First-principles data

When an O atom (of a hydroxyl; neighbours Zn at 2.06 Å (which has 4 O), Zn at 2.14 Å (5 O), Ga at 2.15 Å (5 O); H at 0.970 Å; 0.97 Å from the defect) at interstitial H (charge +1; as a hydroxyl; nearest metals Zn at 2.5 Å, Zn at 2.5 Å, Ga at 2.7 Å, Zn at 2.9 Å and Zn at 3.3 Å) in a-GaZnO (Ga:Zn = 1:5) (1 eV broadening, energy scale calibrated to ZnO's measured peak) is calculated with r2SCAN with half a core hole (remark: not checked against measurements; a learned potential made the glass), the O K-edge XAS peak cross-section (1st of 2 peaks) is 1.24 Mb and the O K-edge XANES peak height (absolute cross section, 2nd of 2 peaks) is 1.00 Mb.

When an O atom (neighbours Ga at 1.78 Å (which has 4 O), Ga at 1.78 Å (4 O)) in a-GaZnO (Ga:Zn = 1:1) (defect-free, quenched sample 1, 1 eV broadening, energy scale calibrated to ZnO's measured peak) is calculated with r2SCAN with a full core hole (remark: not checked against measurements; a learned potential made the glass), the X-ray absorption cross section at the single peak of the oxygen K edge is 1.02 Mb.

We ran r2SCAN with half a core hole on an O atom (neighbours Ga at 1.79 Å (which has 4 O), Ga at 1.88 Å (5 O), Ga at 2.21 Å (5 O); 3.57 Å from the defect) at an O vacancy (charge +2; the missing O was bonded to 1 In, 2 Ga and 1 Zn; nearest metals In at 2.4 Å, Ga at 2.5 Å, Zn at 2.7 Å, Ga at 2.8 Å and Zn at 3.2 Å) in In-Ga-Zn oxide (amorphous, 1:4:1 metal atomic ratio) (1 eV broadening, energy scale calibrated to ZnO's measured peak) (remark: not checked against measurements; a learned potential made the glass; includes a lasting rearrangement of the glass) and found that its O K-edge XAS peak cross-section (1st of 4 peaks) is 1.12 Mb, its O K-edge XANES peak height (absolute cross section, 2nd of 4 peaks) is 0.89 Mb, its maximum cross-section of the 3rd of 4 peaks in the O K-edge absorption spectrum is 0.57 Mb and its oxygen K-edge X-ray absorption cross section at peak 4 of 4 is 0.53 Mb.

When an O atom (neighbours In at 2.10 Å (which has 5 O), In at 2.12 Å (6 O), In at 2.16 Å (6 O), In at 2.24 Å (6 O)) in In-Ga-Zn oxide (amorphous, 4:1:1 metal atomic ratio) (defect-free, quenched sample 2, 1 eV broadening, energy scale calibrated to ZnO's measured peak) is calculated with r2SCAN with half a core hole (remark: not checked against measurements; a learned potential made the glass), the O K-edge XAS peak cross-section (1st of 4 peaks) is 0.91 Mb, the O K-edge XANES peak height (absolute cross section, 2nd of 4 peaks) is 0.76 Mb, the maximum cross-section of the 3rd of 4 peaks in the O K-edge absorption spectrum is 1.21 Mb and the oxygen K-edge X-ray absorption cross section at peak 4 of 4 is 0.39 Mb.

We ran r2SCAN with half a core hole on an O atom (neighbours Ga at 1.83 Å (which has 4 O), Zn at 1.92 Å (4 O), Zn at 1.93 Å (4 O)) in In-Ga-Zn oxide (amorphous, 1:3:6 metal atomic ratio) (defect-free, quenched sample 8, 1 eV broadening, energy scale calibrated to ZnO's measured peak) (remark: not checked against measurements; a learned potential made the glass) and found that its O K-edge XAS peak cross-section (1st of 3 peaks) is 1.09 Mb, its O K-edge XANES peak height (absolute cross section, 2nd of 3 peaks) is 1.17 Mb and its maximum cross-section of the 3rd of 3 peaks in the O K-edge absorption spectrum is 0.50 Mb.

We ran r2SCAN with a full core hole on an O atom (neighbours Zn at 1.95 Å (which has 4 O), Zn at 2.02 Å (4 O), In at 2.14 Å (5 O), In at 2.35 Å (5 O)) in In-Ga-Zn oxide (amorphous, 2:1:3 metal atomic ratio) (defect-free, quenched sample 2, 1 eV broadening, energy scale calibrated to ZnO's measured peak) (remark: not checked against measurements; a learned potential made the glass) and found that its O K-edge XAS peak cross-section (1st of 2 peaks) is 1.17 Mb and its O K-edge XANES peak height (absolute cross section, 2nd of 2 peaks) is 0.53 Mb.

We ran LAK with a full core hole on r2SCAN geometries on an O atom (neighbours Ga at 1.81 Å (which has 4 O), Ga at 1.86 Å (4 O), Zn at 1.99 Å (4 O)) in a-GaZnO (Ga:Zn = 2:1) (defect-free, quenched sample 6, 1 eV broadening, energy scale calibrated to ZnO's measured peak) (remark: not checked against measurements; a learned potential made the glass) and found that its O K-edge XAS peak cross-section (1st of 2 peaks) is 1.34 Mb and its O K-edge XANES peak height (absolute cross section, 2nd of 2 peaks) is 0.38 Mb.

When an O atom (neighbours Ga at 1.84 Å (which has 4 O), Ga at 1.88 Å (3 O), In at 2.17 Å (6 O); 2.49 Å from the defect) at an O vacancy (charge 0; the missing O was bonded to 1 In and 2 Ga; nearest metals Ga at 1.5 Å, In at 1.6 Å, Ga at 2.6 Å, Ga at 3.3 Å and In at 3.4 Å) in a-InGaO (In:Ga = 1:1) (1 eV broadening, energy scale calibrated to ZnO's measured peak) is calculated with r2SCAN with half a core hole (remark: not checked against measurements; a learned potential made the glass), the O K-edge XAS peak cross-section (1st of 2 peaks) is 0.94 Mb and the O K-edge XANES peak height (absolute cross section, 2nd of 2 peaks) is 1.03 Mb.

When an O atom (neighbours Ga at 1.87 Å (which has 4 O), Zn at 1.89 Å (3 O), Zn at 2.06 Å (4 O), Zn at 2.12 Å (4 O); 3.26 Å from the defect) at an O vacancy (charge +2; the missing O was bonded to 2 Ga and 2 Zn; nearest metals Zn at 1.8 Å, Zn at 2.5 Å, Ga at 2.5 Å, Ga at 2.6 Å and Zn at 3.5 Å) in underdense amorphous InGaZnO4 of density 5.24 g/cm³ (1 eV broadening, energy scale calibrated to ZnO's measured peak) is calculated with r2SCAN with half a core hole (remark: not checked against measurements; a learned potential made the glass; includes a lasting rearrangement of the glass), the O K-edge XAS peak cross-section (1st of 4 peaks) is 1.09 Mb, the O K-edge XANES peak height (absolute cross section, 2nd of 4 peaks) is 1.05 Mb, the maximum cross-section of the 3rd of 4 peaks in the O K-edge absorption spectrum is 0.69 Mb and the oxygen K-edge X-ray absorption cross section at peak 4 of 4 is 0.55 Mb.

When an O atom (neighbours Ga at 1.82 Å (which has 4 O), In at 2.11 Å (6 O), In at 2.19 Å (5 O)) in In-Ga-Zn oxide (amorphous, 3:1:1 metal atomic ratio) (defect-free, quenched sample 7, 1 eV broadening, energy scale calibrated to ZnO's measured peak) is calculated with r2SCAN with half a core hole (remark: not checked against measurements; a learned potential made the glass), the O K-edge XAS peak cross-section (1st of 2 peaks) is 1.18 Mb and the O K-edge XANES peak height (absolute cross section, 2nd of 2 peaks) is 0.94 Mb.

We ran LAK with a full core hole on r2SCAN geometries on an O atom (neighbours Ga at 1.81 Å (which has 4 O), Ga at 1.82 Å (4 O), Ga at 1.92 Å (3 O); 3.01 Å from the defect) at an O vacancy (charge 0; the missing O was bonded to 3 Ga; nearest metals Ga at 1.6 Å, Ga at 1.6 Å, Ga at 2.7 Å, Ga at 3.1 Å and Ga at 3.6 Å) in amorphous Ga2O3 (1 eV broadening, energy scale calibrated to ZnO's measured peak) (remark: not checked against measurements; a learned potential made the glass) and found that its O K-edge XAS peak cross-section (1st of 2 peaks) is 1.36 Mb and its O K-edge XANES peak height (absolute cross section, 2nd of 2 peaks) is 0.36 Mb.

When an O atom (neighbours Ga at 1.84 Å (which has 5 O), Zn at 1.87 Å (4 O), Zn at 1.89 Å (4 O)) in amorphous In-Ga-Zn oxide (In:Ga:Zn = 2:1:1) (defect-free, quenched sample 6, 1 eV broadening, energy scale calibrated to ZnO's measured peak) is calculated with r2SCAN with half a core hole (remark: not checked against measurements; a learned potential made the glass), the O K-edge XAS peak cross-section (1st of 4 peaks) is 1.08 Mb, the O K-edge XANES peak height (absolute cross section, 2nd of 4 peaks) is 1.02 Mb, the maximum cross-section of the 3rd of 4 peaks in the O K-edge absorption spectrum is 0.66 Mb and the oxygen K-edge X-ray absorption cross section at peak 4 of 4 is 0.51 Mb.

We ran r2SCAN with a full core hole on an O atom (neighbours Zn at 1.94 Å (which has 4 O), Zn at 2.02 Å (4 O), Zn at 2.10 Å (4 O), In at 2.11 Å (5 O)) in a-InZnO (In:Zn = 1:5) (defect-free, quenched sample 3, 1 eV broadening, energy scale calibrated to ZnO's measured peak) (remark: not checked against measurements; a learned potential made the glass) and found that its O K-edge XAS peak cross-section (1st of 4 peaks) is 0.70 Mb, its O K-edge XANES peak height (absolute cross section, 2nd of 4 peaks) is 0.77 Mb, its maximum cross-section of the 3rd of 4 peaks in the O K-edge absorption spectrum is 0.93 Mb and its oxygen K-edge X-ray absorption cross section at peak 4 of 4 is 0.94 Mb.

We ran LAK with a full core hole on r2SCAN geometries on an O atom (neighbours Zn at 2.13 Å (which has 4 O), In at 2.16 Å (6 O), In at 2.16 Å (5 O), In at 2.24 Å (6 O); 1.73 Å from the defect) at an O vacancy (charge +2; the missing O was bonded to 3 In and 1 Zn; nearest metals Zn at 2.0 Å, In at 2.4 Å, In at 2.5 Å, In at 2.6 Å and In at 3.3 Å) in a-InZnO (In:Zn = 2:1) (1 eV broadening, energy scale calibrated to ZnO's measured peak) (remark: not checked against measurements; a learned potential made the glass) and found that its O K-edge XAS peak cross-section (1st of 3 peaks) is 1.07 Mb, its O K-edge XANES peak height (absolute cross section, 2nd of 3 peaks) is 0.70 Mb and its maximum cross-section of the 3rd of 3 peaks in the O K-edge absorption spectrum is 0.46 Mb.

We ran r2SCAN with a full core hole on an O atom (neighbours Ga at 1.84 Å (which has 4 O), Ga at 1.88 Å (4 O), Ga at 1.98 Å (5 O), In at 2.53 Å (6 O); 2.4 Å from the defect) at an O vacancy (charge +2; the missing O was bonded to 1 In, 2 Ga and 1 Zn; nearest metals In at 2.1 Å, Zn at 2.3 Å, Ga at 2.4 Å, Ga at 2.4 Å and In at 2.8 Å) in In-Ga-Zn oxide (amorphous, 1:3:2 metal atomic ratio) (1 eV broadening, energy scale calibrated to ZnO's measured peak) (remark: not checked against measurements; a learned potential made the glass) and found that its O K-edge XAS peak cross-section (1st of 3 peaks) is 1.39 Mb, its O K-edge XANES peak height (absolute cross section, 2nd of 3 peaks) is 1.02 Mb and its maximum cross-section of the 3rd of 3 peaks in the O K-edge absorption spectrum is 0.67 Mb.

We ran r2SCAN with a full core hole on an O atom (neighbours In at 2.06 Å (which has 6 O), In at 2.06 Å (7 O), In at 2.08 Å (6 O)) in a-InGaO (In:Ga = 2:1) (defect-free, quenched sample 7, 1 eV broadening, energy scale calibrated to ZnO's measured peak) (remark: not checked against measurements; a learned potential made the glass) and found that its O K-edge XAS peak cross-section (1st of 4 peaks) is 0.97 Mb, its O K-edge XANES peak height (absolute cross section, 2nd of 4 peaks) is 0.68 Mb, its maximum cross-section of the 3rd of 4 peaks in the O K-edge absorption spectrum is 0.71 Mb and its oxygen K-edge X-ray absorption cross section at peak 4 of 4 is 0.35 Mb.

When an O atom (neighbours Ga at 1.84 Å (which has 4 O), Ga at 2.08 Å (6 O), In at 2.13 Å (4 O), In at 2.39 Å (6 O)) in In-Ga-Zn oxide (amorphous, 3:2:1 metal atomic ratio) (defect-free, quenched sample 5, 1 eV broadening, energy scale calibrated to ZnO's measured peak) is calculated with LAK with a full core hole on r2SCAN geometries (remark: not checked against measurements; a learned potential made the glass), the O K-edge XAS peak cross-section (1st of 3 peaks) is 0.83 Mb, the O K-edge XANES peak height (absolute cross section, 2nd of 3 peaks) is 1.14 Mb and the maximum cross-section of the 3rd of 3 peaks in the O K-edge absorption spectrum is 0.92 Mb.

When an O atom (neighbours Ga at 1.87 Å (which has 5 O), Ga at 1.92 Å (5 O), Ga at 2.06 Å (5 O), Ga at 2.14 Å (5 O)) in amorphous In-Ga-Zn oxide (In:Ga:Zn = 2:3:1) (defect-free, quenched sample 3, 1 eV broadening, energy scale calibrated to ZnO's measured peak) is calculated with LAK with a full core hole on r2SCAN geometries (remark: not checked against measurements; a learned potential made the glass), the O K-edge XAS peak cross-section (1st of 3 peaks) is 1.24 Mb, the O K-edge XANES peak height (absolute cross section, 2nd of 3 peaks) is 0.92 Mb and the maximum cross-section of the 3rd of 3 peaks in the O K-edge absorption spectrum is 0.88 Mb.

We ran r2SCAN with half a core hole on an O atom (neighbours Ga at 1.86 Å (which has 4 O), Zn at 1.93 Å (4 O), Zn at 1.95 Å (4 O)) in a-GaZnO (Ga:Zn = 1:2) (defect-free, quenched sample 4, 1 eV broadening, energy scale calibrated to ZnO's measured peak) (remark: not checked against measurements; a learned potential made the glass) and found that its O K-edge XAS peak cross-section (1st of 3 peaks) is 1.06 Mb, its O K-edge XANES peak height (absolute cross section, 2nd of 3 peaks) is 1.08 Mb and its maximum cross-section of the 3rd of 3 peaks in the O K-edge absorption spectrum is 0.47 Mb.

We ran LAK with a full core hole on r2SCAN geometries on an O atom (neighbours Ga at 1.81 Å (which has 4 O), Zn at 2.04 Å (5 O), In at 2.11 Å (6 O)) in In-Ga-Zn oxide (amorphous, 1:2:1 metal atomic ratio) (defect-free, quenched sample 7, 1 eV broadening, energy scale calibrated to ZnO's measured peak) (remark: not checked against measurements; a learned potential made the glass) and found that its O K-edge XAS peak cross-section (1st of 4 peaks) is 1.02 Mb, its O K-edge XANES peak height (absolute cross section, 2nd of 4 peaks) is 0.74 Mb, its maximum cross-section of the 3rd of 4 peaks in the O K-edge absorption spectrum is 0.81 Mb and its oxygen K-edge X-ray absorption cross section at peak 4 of 4 is 0.62 Mb.

We ran r2SCAN with a full core hole on an O atom (neighbours In at 2.12 Å (which has 5 O), In at 2.22 Å (6 O), In at 2.26 Å (6 O), In at 2.26 Å (6 O); 2.33 Å from the defect) at an O vacancy (charge +2; the missing O was bonded to 2 In and 1 Ga; nearest metals Ga at 2.3 Å, In at 2.5 Å, In at 2.5 Å, Ga at 2.6 Å and In at 2.9 Å) in a-InGaO (In:Ga = 3:1) (1 eV broadening, energy scale calibrated to ZnO's measured peak) (remark: not checked against measurements; a learned potential made the glass) and found that its O K-edge XAS peak cross-section (1st of 2 peaks) is 1.21 Mb and its O K-edge XANES peak height (absolute cross section, 2nd of 2 peaks) is 0.77 Mb.

When an O atom (neighbours Ga at 1.89 Å (which has 4 O), Ga at 1.95 Å (5 O), Ga at 2.13 Å (5 O), In at 2.64 Å (6 O); 1.8 Å from the defect) at an O vacancy (charge +2; the missing O was bonded to 3 Ga; nearest metals Ga at 1.9 Å, Ga at 1.9 Å, Ga at 2.0 Å, Ga at 3.5 Å and Ga at 3.6 Å) in amorphous In-Ga oxide (In:Ga = 1:5) (1 eV broadening, energy scale calibrated to ZnO's measured peak) is calculated with r2SCAN with a full core hole (remark: not checked against measurements; a learned potential made the glass), the O K-edge XAS peak cross-section (1st of 3 peaks) is 1.60 Mb, the O K-edge XANES peak height (absolute cross section, 2nd of 3 peaks) is 0.78 Mb and the maximum cross-section of the 3rd of 3 peaks in the O K-edge absorption spectrum is 0.36 Mb.

We ran r2SCAN with a full core hole on an O atom (neighbours Ga at 1.77 Å (which has 4 O), Ga at 1.79 Å (5 O)) in a-GaZnO (Ga:Zn = 5:1) (defect-free, quenched sample 1, 1 eV broadening, energy scale calibrated to ZnO's measured peak) (remark: not checked against measurements; a learned potential made the glass) and found that its O K-edge XAS peak cross-section (1st of 2 peaks) is 0.89 Mb and its O K-edge XANES peak height (absolute cross section, 2nd of 2 peaks) is 0.84 Mb.

We ran LAK with a full core hole on r2SCAN geometries on an O atom (neighbours Zn at 2.01 Å (which has 4 O), In at 2.03 Å (4 O), In at 2.10 Å (5 O)) in In-Ga-Zn oxide (amorphous, 2:1:2 metal atomic ratio) (defect-free, quenched sample 6, 1 eV broadening, energy scale calibrated to ZnO's measured peak) (remark: not checked against measurements; a learned potential made the glass) and found that its O K-edge XAS peak cross-section (1st of 4 peaks) is 0.89 Mb, its O K-edge XANES peak height (absolute cross section, 2nd of 4 peaks) is 0.78 Mb, its maximum cross-section of the 3rd of 4 peaks in the O K-edge absorption spectrum is 0.41 Mb and its oxygen K-edge X-ray absorption cross section at peak 4 of 4 is 0.47 Mb.